Simulation summary

[r2SCAN] SrZnGe2O6 (R-3, no. 148): θD from elastic constants = 471.5 K
[PBEsol] ordered Y2Se0.5Te2.5 (C2/m, no. 12), using the Y4STe5 cell parameters: θD from elastic constants = 200.7 K
[r2SCAN] ordered LiMg0.5Cd0.5Sb (P-4m2, no. 115): θD from elastic constants = 282.4 K
[PBEsol] niobium cobalt germanide Nb3Co4Ge4 (Immm, no. 71), using the Hf3Co4Ge4 cell parameters: θD from elastic constants = 422.7 K